## Fe1 Ga35 N36 (space group P3m1)
r2SCAN results
shear modulus: 112 GPa
Young's modulus: 282 GPa

## La4MgMo2O12 (space group P-1)
r2SCAN+U results
shear modulus: 73 GPa
Young's modulus: 186 GPa

## C3 N6 Pr2 (space group C2/m)
r2SCAN results
shear modulus: 34 GPa
Young's modulus: 91 GPa

## BaSrO2 (space group R-3m)
r2SCAN results
shear modulus: 46 GPa
Young's modulus: 117 GPa

## Cu2 S1 Se3 Si1 Zn1 (space group Cm)
r2SCAN results
shear modulus: 33 GPa
Young's modulus: 86 GPa

## O14 Sc4 Sn1 Ti3 (space group R-3m)
r2SCAN results
shear modulus: 105 GPa
Young's modulus: 269 GPa

## Cu1 Te2 Y1 (space group P2/m)
r2SCAN+rVV10 results
shear modulus: 23 GPa
Young's modulus: 59 GPa

## CsDyZnTe3 (space group Cmcm)
r2SCAN+rVV10 results
shear modulus: 15 GPa
Young's modulus: 37 GPa

## N8 Sc3 Zr5 (space group R-3m)
r2SCAN results
shear modulus: 174 GPa
Young's modulus: 421 GPa

## Sc5Ge2Se2 (space group Cmce)
r2SCAN+rVV10 results
shear modulus: 49 GPa
Young's modulus: 123 GPa

## Ag1 Ga1 Se3 Zn1 (space group C222_1)
r2SCAN+rVV10 results
shear modulus: 21 GPa
Young's modulus: 57 GPa

## In1 La1 Zn3 (space group Cmme)
r2SCAN+rVV10 results
shear modulus: 42 GPa
Young's modulus: 106 GPa

## stannite CCdTS (space group I-42m)
r2SCAN+rVV10 results
shear modulus: 25 GPa
Young's modulus: 67 GPa

## Cu13 Ge2 (space group C2/m)
r2SCAN results
shear modulus: 47 GPa
Young's modulus: 128 GPa

## Cd16Be7RhO24 (space group P1)
r2SCAN results
shear modulus: 36 GPa
Young's modulus: 99 GPa

## Hf1 Lu4 N5 (space group I4/mmm)
r2SCAN results
shear modulus: 164 GPa
Young's modulus: 387 GPa